First-principles data

* 15R-silicon carbide, at a pressure of 10 GPa: DFT (LDA) theoretical bandgap 1.91 eV; vs experiment: SiC (15R, R3m) at ambient pressure: band gap 3.0 eV (indirect)
* ordered Al$_{0.5}$Ga$_{0.5}$NbSb in P-4m2, #115: DFT-r2SCAN theoretical bandgap 0.00 eV
* B$_{2}$AsSb in R3m, #160, biaxially strained by +2.4% in the (0001) plane, cell otherwise fixed: WC theoretical bandgap 0.90 eV
* AgScS2 in P3m1, on the lattice of AgAlS2: DFT-HSE06 theoretical bandgap 1.86 eV
* FrLiZnTeSe in C222$_{1}$, #20: DFT-HSE06 theoretical bandgap 2.46 eV
* Y$_{2}$Rh$_{2}$PbSi in Imma, #74: DFT (LDA) theoretical bandgap 0.00 eV
* ordered Cd$_{0.25}$Hg$_{0.375}$Zn$_{0.375}$Te in P3m1, #156: B1WC theoretical bandgap 0.76 eV
* Li$_{2}$ThGeS$_{4}$ in P2/m, #10: DD-r2SCANH theoretical bandgap 2.11 eV